At the r2SCAN+rVV10 level, La<sub>6</sub>Co<sub>2</sub>N (space group C2/m) shows a mean atomic volume of 29 Å3/atom.
According to r2SCAN+rVV10, C<sub>28</sub>H<sub>40</sub>B<sub>2</sub>N<sub>8</sub>Ni (space group P-1) has an average net Bader charge per N atom of -0.90 e, an average net Bader charge per H atom of 0.01 e, an average net Bader charge per Ni atom of 1.00 e, an average net Bader charge per B atom of 2.09 e and an average net Bader charge per C atom of 0.06 e.
According to r2SCAN meta-GGA, Lu<sub>3</sub>NiGa<sub>5</sub> (space group P-62m) has an ε<sub>1</sub> at 633 nm of 4.1 and an ε<sub>2</sub> at 633 nm of 26.
According to r2SCAN meta-GGA, Zr<sub>2</sub>SnN (space group P6<sub>3</sub>/mmc) has a number of 2p electrons per nitrogen atom in filled states of 4.0 and a N 2p-band center vs. E<sub>F</sub> (occupied states) of -5.49 eV.